Calculated properties

Calculations on Ga$_{5}$AlP$_{5}$As (space group Pm) with DFT-LDA yield a formation enthalpy of -0.42 eV per atom.
With PBE+D3(BJ), we obtain for a nanosheet of Hf$_{3}$S$_{4}$Se$_{2}$ (space group C2/m) (2L) an E$_{vac}$ − E$_{CBM}$ of 5.12 eV.